Computed values

We ran r2SCAN+rVV10 on CaMg5Sb4 (space group P-3m1) (remark: without LO-TO splitting) and found that its ω_max(Γ) is 256 cm^-1. When Rb2Mo3O10 (space group C2/c) is calculated with r2SCAN (remark: without LO-TO splitting), the ω_max(Γ) is 985 cm^-1. When SmScO3 (space group Pnma) is calculated with r2SCAN, the Sm root mean square displacement (1D RMSD) at 298 K is 0.069 Å, the Sc root mean square displacement (1D RMSD) at 298 K is 0.062 Å and the O root mean square displacement (1D RMSD) at 298 K is 0.080 Å. We ran r2SCAN on KPrO2 (space group R-3m) (remark: without LO-TO splitting) and found that its ω_max(Γ) is 441 cm^-1.